[r²SCAN+U] BaBiCoO4 (#2): dE_g/dP = -48.9 meV/GPa, calculated hydrostatic deformation potential of the gap (dE_g/dlnV) = 1.11 eV, calculated dE_g^dir/d ln V = 1.01 eV, d ln μ/d ln V of the magnetic moment μ = 0.02, bulk modulus −V(∂P/∂V) = 22.8 GPa
[DFT (r2SCAN)] Cs3Sr4F12 (#204): Sr–F nearest-neighbor distance = 2.40 Å, Cs–F nearest-neighbor distance = 3.15 Å
[DFT (r2SCAN)] YAgSb2 (#129): colour parameter L* = 73, a* value = 2, CIE b* = 0.00, chroma C* = 2
[r²SCAN+rVV10] SnIrSe3 (#11): interband part of Im ε(ω) at a photon energy of 3 eV = 14, interband part of Im ε(ω) at a photon energy of 5 eV = 10